Calculated properties

## amorphous InGaZnO4 (cooled at 3 K/ps), O atom (bonded to 3 Ga and 1 Zn; 3.21 Å from the defect) at an O vacancy (charge 0; the missing O was bonded to 1 Ga and 3 Zn; nearest metals Ga at 1.6 Å, Zn at 1.8 Å, Zn at 1.8 Å, Zn at 3.1 Å and Ga at 3.4 Å)
LAK on r²SCAN geometries results
remark: such values missed their lab check; a learned potential made the glass
quadrupole coupling C_Q of ¹⁷O: -3.65 MHz